Crystal, Space group, Case, Method, Remark, Result, experiment
a single Cu adatom on bare MgO(100), -, -, rev-vdW-DF2, the same calculation in r2SCAN+rVV10 missed its lab check on metal adatoms, energy change on adsorbing an isolated atom on the surface (negative if bound) -1.046 eV, -
adsorbed Al(N(CH3)2)Cl2 on the mixed Al–Sc-terminated (111) facet of Al3Sc, -, -, rev-vdW-DF2, -, "minimum Al-Al bond length between adsorbate and surface 2.65 angstrom; d_min(Al–Sc), adsorbate Al to surface Sc 3.07 angstrom; d_min(N–Al), adsorbate N to surface Al 2.08 angstrom; d_min(Cl–Sc), adsorbate Cl to surface Sc 2.65 angstrom; d(Al–N) in the adsorbate 1.94 angstrom; d(C–N) in the adsorbate 1.48 angstrom", -
Al3N4Y, Cm, "silicon-for-yttrium substitution, atomically ordered alloy, growth limit most favourable to defect formation, silicon and yttrium chemical potentials of -0.15 and -1.69 eV, respectively, measured from the elements", r2SCAN with HSE06 band edges + a hydrogenic model with r2SCAN's band mass, the host itself is unstable; the chemical potentials are unsure; not checked against measurements, formation energy at the VBM for charge state 0 -1.26 eV, -
"aqueous conversion of TaO(OH)3(H2O)2, HCO3⁻ and H⁺ into Ta(HCO3)(OH)4(H2O) plus H2O", -, "ligand, in any protonation state: carbonate", ωB97M-V/C-PCM//B3LYP-D4 with no outer waters and a literature proton hydration energy, "not checked against measurements, and ωB97M-V/SMD's mean absolute error on binding constants is 8.1 log units", log10 equilibrium constant (25 °C) 10.4, -
antipolar orthorhombic (Pbca) Hf0.5Zr0.5O2 with W on 6.25% of the cation sites and compensating vacancies on 3.12% of the cation sites, -, "stress-free, one quasi-random Zr15Hf14W2O64 cell", PBEsol, not checked against measurements, shortest lattice parameter of the pseudocubic cell 5.001 angstrom; intermediate pseudocubic lattice parameter 5.045 angstrom; longest cell edge in the pseudocubic setting 5.224 angstrom, -
amorphous In-Ga-Zn-O (In:Ga:Zn = 1:3:6), -, "Zn atom (bonded to 5 O; 3.47 Å from the defect) at interstitial H (charge -1; as H on metal; nearest metals Zn at 1.7 Å, Zn at 1.7 Å, Ga at 2.6 Å, Zn at 2.7 Å and Ga at 3.0 Å)", r²SCAN, "not checked against measurements; a learned potential made the glass; usually not the lowest form at this charge; without the cell's charged background, about 0.2 eV higher per unit of positive charge; with the core hole its sign may differ", initial-state zinc 1s core-electron binding energy minus its mean value in the film without defects -0.02 eV; initial-state zinc 1s core-electron binding energy minus that of the same atom without the defect 0.03 eV, -
"Si(100)-(2×1) with each dimer carrying OH on one atom and H on the other, OH always on the same side of the row", -, "reaction O-H* + O-HfCl3* → (O)2HfCl2* + HCl (later ligand exchange; following O-H* + HfCl4 → O-HfCl3* + HCl; the grafted Hf is bonded to one O and one OH of the surface), surface supercell of 1.18 nm²", transition-state theory on RPBE//r2SCAN+rVV10, r2SCAN+rVV10 missed its lab check on barriers; the products lie above the transition state, "decadic logarithm of the kinetic constant for passing over the barrier, k in s⁻¹, at 100 °C 5.9; decadic logarithm of the kinetic constant for passing over the barrier, k in s⁻¹, at 200 °C 7.3; decadic logarithm of the kinetic constant for passing over the barrier, k in s⁻¹, at 300 °C 8.1; decadic logarithm of the kinetic constant for passing over the barrier, k in s⁻¹, at 400 °C 8.8", -
gas-phase reaction SiF3(OiPr) → SiF2(OiPr) + F, -, -, ωB97M-V//PBE0-D3(BJ), -, "bond dissociation enthalpy, ΔH_298 685.0 kJ/mol; G(products) − G(reactants) at 298 K and 1 bar 641 kJ/mol; G(products) − G(reactants) at 500 K and 1 bar 610 kJ/mol; G(products) − G(reactants) at 700 K and 1 bar 580 kJ/mol", -
cobalt disilicide, Fm-3m, "[100](001) slip, interplanar spacing at the slip plane 1.37 Å, 3% tensile strain normal to the slip plane, work against the constant normal stress included", PBEsol on r2SCAN geometries, not checked against measurements, γus (normal relaxation only) 1742 mJ/m², -
a-SiO2 with OH coverage of 4.1 nm⁻², -, "S atom (in a molecule with no bond to the surface; bonded to H and C; accepting 2 H bonds from O) of intact adsorbed HexSH, surface coverage 0.69 nm⁻²", r2SCAN+rVV10, "one small patch, and a learned potential made the glass; the surface is metastable, as it has a lower form", S–H bond length 1.34 angstrom; S–C bond length 1.83 angstrom; shortest H-bond length H···A (accepted from O) 2.22 angstrom; Δz above the uppermost heavy atom of the adsorbate-free surface -0.3 angstrom, -
rutile cell of 8 TiO2 formula units with 2 Ti replaced with Al and 1 O atom removed, -, "epitaxial (001) film at a biaxial strain of -2%, most stable of the arrangements tested, Cm phase", HSE06 on r2SCAN+rVV10 geometries, not checked against measurements, computed band gap 3.88 eV, -
a Ga dangling bond (backed by two As and one O) near the interface of Al2O3 on Ga-terminated GaAs(001), -, "0.7 Å into the GaAs from interface 1, the upper cation-terminated (001) face of GaAs against Al2O3", HSE06, one site in one model; a metastable level; this method failed its lab check on Si and SiC; includes rebonding, "optical (vertical) defect level for charge 0 → -1, referenced to the valence band edge of GaAs 1.77 eV; relaxation energy after the vertical transition from charge 0 to -1 0.65 eV; optical (vertical) defect level for charge -1 → 0, referenced to the valence band edge of GaAs 0.15 eV; relaxation energy after the vertical transition from charge -1 to 0 0.97 eV; configuration-coordinate difference ΔQ between the 0 and -1 charge states 11.2 amu^½ Å", -
unsupported 4-cation-layer (101) slab cleaved from ferroelectric o-HfO2 (Pca21), -, "c-axis polarization, per 36 Å² cell: 1 extra F⁻ on the positive side, 1 F in place of O on the negative side", r2SCAN+rVV10, not checked against measurements; the k-mesh can miss a band edge, E_vac − E_CBM(bulk) at the positive polar face 2.38 eV; bulk-referenced electron affinity (negative polarization face) 3.08 eV, -
rhodium silicide, Pnma, -, PBEsol on rescaled r2SCAN geometries, -, formation energy from the elements -0.89 eV atom⁻¹, RhSi (P213): formation enthalpy = -122.17 kJ/mol
amorphous Si3N4 with 4.3 NH2 and 4.3 NH per nm², -, "reaction [C2H3O2]* + Hf(MeCp)2Me(OMe) → Me* + [C2H3O2]Hf(MeCp)2(OMe) (Hf(MeCp)2Me(OMe) = methoxo(methyl)bis(methylcyclopentadienyl)hafnium) at a full inhibitor layer of acetic acid (bound by AcOH + NH2* → C2H3O2* + NH3; 4.3 per nm²), less one molecule per cell,, 1.16 nm² cell", r2SCAN+rVV10, not checked against measurements; its edge-sharing tetrahedra may be unusually reactive; one patch of a glass that a learned potential made; the slab has a lower form, "reaction energy to the adsorbed products, relative to the separated reactants -1.49 eV; reaction energy between isolated reactants and isolated products -0.67 eV", -
polar o-phase of ZrO2 (Pca2_1) with Si substituting 3.12% of the cations and 1.56% of the O sites left vacant without charge compensation, -, "σ = 0, Zr31SiO63 SQS (one configuration), monodomain, direction 1 = longest axis, direction 3 = +P defined from the fluorite structure", PBEsol, not checked against measurements, e33 piezoelectric coefficient -1.70 C/m2; e31 piezoelectric coefficient -1.36 C/m2; e32 piezoelectric coefficient -1.51 C/m2; e15 piezoelectric coefficient -0.25 C/m2; e24 piezoelectric coefficient 0.95 C/m2, -
alpha-aluminum oxide, R-3c, "indium-for-aluminum substitution, charge state +1, total spin 1/2, approximate point group C1", PBEsol on HSE06 geometries, -, integrated spin density summed over all Al sites -0.01 electrons; integrated spin density summed over all In sites 0.01 electrons; integrated spin density summed over all O sites 1.00 electrons, -
dissociative ionization of gas-phase TaO2Br by electron impact to give TaO2⁺ + Br + 2e⁻, -, -, B2GP-PLYP-D3(BJ)//ωB97X-D3(BJ), not checked against measurements, thermodynamic threshold (T = 0 K) 12.53 eV, -
the reaction cyclo[CH(SiH2)CHCHCHCH]* → (Cp)* + SiH2* on Si-terminated PtSi(011) (axes b < a < c), -, -, harmonic transition-state theory on RPBE//rev-vdW-DF2, a much lower path may exist, "log10 of the forward rate constant in s⁻¹ at 200 °C 4.2; log10 of the forward rate constant in s⁻¹ at 300 °C 6.0; log10 of the forward rate constant in s⁻¹ at 400 °C 7.2; log10 of the reverse rate constant in s⁻¹ at 300 °C, per site at unit coverages 8.6", -
the reaction Ti(CH3CH(CH3)OH)(CH3CH(CH3)O)3(NH2)* → Ti(CH3CH(CH3)O)3(NH2)* + CH3CH(CH3)OH* on N/Ti-terminated TiN(100), -, -, harmonic transition-state theory on RPBE//rev-vdW-DF2, -, "log10 of the forward rate constant in s⁻¹ at 200 °C 8.5; log10 of the forward rate constant in s⁻¹ at 300 °C 9.5; log10 of the forward rate constant in s⁻¹ at 400 °C 10.1; log10 of the reverse rate constant in s⁻¹ at 300 °C, per site at unit coverages 5.6", -
gaseous PtBr3, -, name: platinum tribromide, ωB97M-V//ωB97X-D3(BJ), not checked against measurements, vertical IP 9.86 eV; adiabatic ionization energy 9.79 eV; vertical EA 4.01 eV; EA_adiab 4.17 eV; VDE (anion) 4.25 eV, -
isolated system of one neutral xenon atom and one neutral platinum atom, -, lowest-energy spin-unrestricted solution found, scalar-relativistic r2SCAN, -, ⟨S**2⟩ at r = 1.5 Å 0.00; ⟨S**2⟩ at r = 1.6 Å 0.00; ⟨S**2⟩ at r = 1.8 Å 0.00; ⟨S**2⟩ at r = 2 Å 0.00; ⟨S**2⟩ at r = 2.2 Å 0.00; ⟨S**2⟩ at r = 2.4 Å 0.00, -
the gas-phase dissociative electron attachment e⁻ + ZrF4(NMe3) → ZrF4⁻ + NMe3, -, -, B2GP-PLYP-D3(BJ)//ωB97X-D3(BJ), not checked against measurements, thermodynamic threshold (T = 0 K) 0.70 eV, -
the gas-phase reaction Hf(CH3O)(MeCp)2(CH3) + Si(NH2)4 → Hf(NHSi(NH2)3)(CH3O)(MeCp)2 + CH4, -, second reactant: a molecular model of an amino group; surface modeled: silicon nitride, ωB97X-D3(BJ), -, "bond length r(Hf–C) (reactant 1, reacting bond) 2.27 angstrom; Hf–C Mayer bond order in the first reactant (reacting bond) 1.07; Hirshfeld charge of Hf in the first reactant 0.56 e; internuclear distance of the reacting H–N bond in the second reactant 1.01 angstrom; Mayer bond order in reactant 2 of the H–N bond involved in the reaction 0.95", -
dissociative ionization of gaseous Mo(NH3) to Mo + NH3⁺ + 2 e⁻ by electron impact, -, -, ωB97M-V//ωB97X-D3(BJ), not checked against measurements; a ground state's spin is unsure, thermodynamic threshold (T = 0 K) 10.32 eV, -
Y/Nb co-doped tetragonal ZrO2 (P42/nmc) with 3.12% Y and 3.12% Nb on the cation sites, -, "zero stress, one Zr30YNbO64 special quasirandom structure (SQS)", HSE06, not checked against measurements, computed band gap (counting any defect levels) 5.12 eV, -
gallium nitride, P63mc, "Se substituting for N at an IDB*-type inversion domain boundary on (10-10), defect charge of +1", r²SCAN, not checked against measurements, "E_seg at the site nearest the fault plane, negative for binding 0.066 eV; minimum segregation energy among sites near the fault, negative if attractive -0.080 eV", -
gaseous GeCl3(OSiH3)⁺, -, "doublet, cation of: trichloro(siloxy)germane", ωB97X-D3(BJ), the ion is at best metastable, vibrational zero-point energy 0.889 eV, -
O interstitial in amorphous Ga-Zn-O (Ga:Zn = 1:5), -, "where at net charge 0 the defect is a peroxide dumbbell, its two O ends bound to Zn at 1.94/2.00 Å and 1.96/1.97 Å respectively", HSE06, "a learned potential made the glass; not checked against measurements, and a related check on crystals missed; a single hole may be bound too weakly; one site in one model", trap depth Ec − Et (0/-1) 0.85 eV; trap depth Ec − Et (-1/-2) 1.42 eV; trap level Et − Ev (0/-1) 1.73 eV; trap level Et − Ev (-1/-2) 1.16 eV, -
amorphous InGaZnO4 of low density (5.53 g/cm³), -, "O atom (neighbours Ga at 1.93 Å (which has 4 O), Zn at 2.01 Å (4 O), Zn at 2.08 Å (4 O), In at 2.18 Å (5 O); 2.56 Å from the defect) at an O vacancy holding two H (charge 0; as two H on metals; the missing O was bonded to 3 In and 1 Ga; nearest metals Ga at 1.9 Å, In at 2.3 Å, In at 2.4 Å, In at 2.8 Å and In at 3.6 Å)", HSE06 on r2SCAN geometries, "such values missed their lab check; a learned potential made the glass; includes a lasting rearrangement of the glass; the sign means little, as η is near 1", ¹⁷O quadrupole coupling C_Q (eQV_zz/h) -2.36 MHz; η (EFG) 0.95, -
CH3CH* + O* → CH2CH* + OH* on Ir(111), -, -, optB88-vdW//rev-vdW-DF2, not checked against measurements, reaction energy with each species adsorbed separately -0.01 eV, -
the reaction CH3F* → CH3* + F* on Rh(111), -, -, RPBE//rev-vdW-DF2, not checked against measurements, reaction energy with each species adsorbed separately 0.07 eV, -